- Mo in Im-3m, Ru randomly substituted for Mo, c = 3.0/100 per lattice site: GGA-PBEsol minimum Ru–Ru nearest-neighbor distance 2.83 Å, minimum interatomic distance r_min for Ru-Mo pairs 2.63 Å, minimum Mo–Mo nearest-neighbor distance 2.64 Å